formula & symmetry & system & functional & conduction-band effective mass [mₑ] \\
\hline
Cs$_2$PbF$_6$ & Fm$\bar{3}$m & at 1 GPa & DFT (PBE) & 1.12 \\
BaSi$_6$N$_8$ & Imm2 & - & DFT (PBEsol) & 1.06 \\